| Compound | Case | Method | Interatomic distance between bonded germanium and fluorine atoms [Å] | Ge–O(H2O) bond length [Å] |
|---|---|---|---|---|
| [GeF2(H2O)] (solvent: water) | three-coordinate pyramidal, singlet | B3LYP-D4/C-PCM with no outer waters | 1.845 | 2.155 |